{"compound": "MgLaY", "space_group": "I4mm, no. 107", "method": "PBEsol", "density of states within about 0.2 eV of the Fermi level [states/eV per atom]": 1.241, "mean Fermi velocity [10⁵ m/s]": 2.435, "shear modulus (Hill average) [GPa]": 19.07, "Young's modulus (Hill average) [GPa]": 48.93, "elastic constant C11 [GPa]": 57.90, "elastic constant C12 [GPa]": 20.74}
{"compound": "MgRuIrSn", "space_group": "F-43m, no. 216", "method": "HSE06", "density of states within about 0.2 eV of the Fermi level [states/eV per atom]": 0.224, "mean Fermi velocity [10⁵ m/s]": 10.96}
{"compound": "(11-20)-oriented Y2C electride surface", "system": "film thickness 10.7 Å", "method": "LDA", "density of states within about 0.2 eV of the Fermi level [states/eV per atom]": 0.805}
{"compound": "Nb4V2Mo3", "space_group": "P-3m1", "system": "(0001) surface, 16.3 Å film", "method": "HSE06", "density of states within about 0.2 eV of the Fermi level [states/eV per atom]": 0.720}
{"compound": "Y2ZrP3", "space_group": "I4/mmm", "system": "(100) surface, 9.7 Å film", "method": "vdW-DF3-opt1", "density of states within about 0.2 eV of the Fermi level [states/eV per atom]": 0.278}
{"compound": "Cu3Sn", "system": "(0001) thin film, approximately 8 Å thick, with Sb on the outermost Sn sites", "method": "PBEsol", "density of states within about 0.2 eV of the Fermi level [states/eV per atom]": 0.377}
{"compound": "HfZr3NbN5", "space_group": "I4mm, no. 107", "method": "r2SCAN+D3(BJ)", "remark": "doubtful", "density of states within about 0.2 eV of the Fermi level [states/eV per atom]": 0.333}
{"compound": "Sc4PdNi3", "space_group": "R-3m", "method": "HSEsol", "density of states within about 0.2 eV of the Fermi level [states/eV per atom]": 0.535}
{"compound": "Sc3Zr2N4", "space_group": "R-3m", "system": "(10-11) surface, 5.5 Å film", "method": "PBEsol", "density of states within about 0.2 eV of the Fermi level [states/eV per atom]": 0.759}
{"compound": "CoPdNi2", "space_group": "I-4m2", "system": "(100) surface, 3.6 Å film", "method": "HSE06", "remark": "doubtful: the cells may be in different spin or electronic states, so their differences needn't come from the stated change", "density of states within about 0.2 eV of the Fermi level [states/eV per atom]": 0.225, "spin polarisation near the Fermi level [%]": -1.21, "largest spin moment on one atom [μB]": 2.418}
{"compound": "BaGeAs", "space_group": "P-6m2, no. 187", "method": "HSE06", "density of states within about 0.2 eV of the Fermi level [states/eV per atom]": 0.366, "mean Fermi velocity [10⁵ m/s]": 7.953}
{"compound": "CoPt4", "system": "(10-11) thin film, ~7 Å thick ({733} of the parent cubic lattice), outermost Pt replaced by Ir", "method": "mBEEF", "density of states within about 0.2 eV of the Fermi level [states/eV per atom]": 1.319, "spin polarisation near the Fermi level [%]": -10.93, "largest spin moment on one atom [μB]": 2.117}
{"compound": "Nb5Mo4Al", "space_group": "P4/mmm, no. 123", "method": "HSE03", "density of states within about 0.2 eV of the Fermi level [states/eV per atom]": 0.457}
{"compound": "(001)-oriented YZn2Ge2 surface", "space_group": "Cmcm, no. 63", "system": "film thickness 7.9 Å", "method": "mBEEF", "density of states within about 0.2 eV of the Fermi level [states/eV per atom]": 0.497}
{"compound": "Sc6MnAs2", "system": "(10-10) thin film, roughly 12 angstroms thick, using the ordered phase's crystallographic axes, outermost scandium atoms replaced by lanthanum", "method": "r2SCAN", "density of states within about 0.2 eV of the Fermi level [states/eV per atom]": 0.533, "spin polarisation near the Fermi level [%]": 20.19, "largest spin moment on one atom [μB]": 2.706}
{"compound": "(10-10)-oriented Ti3MoAl2 surface", "space_group": "P-3m1, no. 164", "system": "film thickness 7.7 Å", "method": "HSE06", "density of states within about 0.2 eV of the Fermi level [states/eV per atom]": 0.549}
{"compound": "CoTi2S4", "space_group": "C2/m", "system": "(010) surface, 6.6 Å film", "method": "HSE06", "density of states within about 0.2 eV of the Fermi level [states/eV per atom]": 0.320}
{"compound": "RuN2", "space_group": "Pnnm", "system": "(100) surface, 6.1 Å film", "method": "HSE06", "density of states within about 0.2 eV of the Fermi level [states/eV per atom]": 0.470}
{"compound": "LuFe4Ge2", "system": "(100) thin film, approximately 10 Å thick, with Si on the outermost Ge sites", "method": "PBEsol", "density of states within about 0.2 eV of the Fermi level [states/eV per atom]": 0.758, "spin polarisation near the Fermi level [%]": -11.01, "largest spin moment on one atom [μB]": 2.138}
{"compound": "(001)-oriented Y3AlSe2 surface", "space_group": "Immm, no. 71", "system": "film thickness 12.7 Å", "method": "r2SCAN", "density of states within about 0.2 eV of the Fermi level [states/eV per atom]": 0.179}
{"compound": "Y2RhSi2", "system": "(100) thin film, roughly 13 angstroms thick, using the ordered phase's crystallographic axes, outermost yttrium atoms replaced by lutetium", "method": "PBEsol", "density of states within about 0.2 eV of the Fermi level [states/eV per atom]": 0.649}
{"compound": "NbCo3", "system": "(0001) thin film, around 14 Å in thickness", "method": "LDA", "density of states within about 0.2 eV of the Fermi level [states/eV per atom]": 1.184, "spin polarisation near the Fermi level [%]": -20.14, "largest spin moment on one atom [μB]": 0.857}
{"compound": "(001)-oriented PtCuZn3 surface", "space_group": "C2/c, no. 15", "system": "film thickness 4.3 Å", "method": "HSE06", "remark": "doubtful", "density of states within about 0.2 eV of the Fermi level [states/eV per atom]": 0.300}
{"compound": "(100)-oriented SrCa2Ga2 surface", "space_group": "I4/mmm, no. 139", "system": "film thickness 9.7 Å", "method": "PBEsol", "density of states within about 0.2 eV of the Fermi level [states/eV per atom]": 0.896}
{"compound": "(100)-oriented SrAu2Zn2 surface", "space_group": "I4/mmm, no. 139", "system": "film thickness 8.4 Å", "method": "r2SCAN", "remark": "doubtful", "density of states within about 0.2 eV of the Fermi level [states/eV per atom]": 0.401}
{"compound": "MgSc2Pd3", "space_group": "P4/mmm", "method": "MVS", "density of states within about 0.2 eV of the Fermi level [states/eV per atom]": 0.519}
{"compound": "(110)-oriented MgPdAu6 surface", "space_group": "Fmmm, no. 69", "system": "film thickness 7.0 Å", "method": "PBEsol", "density of states within about 0.2 eV of the Fermi level [states/eV per atom]": 0.397}
{"compound": "Ta2W9Mo", "system": "(10-10) thin film, ~8 Å thick ({211} of the parent cubic lattice), outermost W replaced by Re", "method": "HSE12s", "density of states within about 0.2 eV of the Fermi level [states/eV per atom]": 0.637}
{"compound": "(010)-oriented CrFe2Rh3 surface", "space_group": "Cmmm, no. 65", "system": "film thickness 5.6 Å", "method": "r2SCAN", "density of states within about 0.2 eV of the Fermi level [states/eV per atom]": 1.087, "spin polarisation near the Fermi level [%]": 6.77, "largest spin moment on one atom [μB]": 3.289}
{"compound": "NiSi2", "system": "(311) thin film, approximately 15 Å thick, with Al on the outermost Si sites", "method": "r2SCAN", "density of states within about 0.2 eV of the Fermi level [states/eV per atom]": 0.299}
{"compound": "Pt2Pd2Ni5", "space_group": "C2/m", "method": "PBEsol", "density of states within about 0.2 eV of the Fermi level [states/eV per atom]": 1.576, "spin polarisation near the Fermi level [%]": -65.26, "shear modulus (Hill average) [GPa]": 88.79, "Young's modulus (Hill average) [GPa]": 236.0, "largest spin moment on one atom [μB]": 0.800, "Poisson's ratio (Hill average)": 0.329}
{"compound": "V3Fe2", "space_group": "P4/mmm, no. 123", "method": "PBEsol", "density of states within about 0.2 eV of the Fermi level [states/eV per atom]": 1.212, "spin polarisation near the Fermi level [%]": 44.04, "largest spin moment on one atom [μB]": 0.916}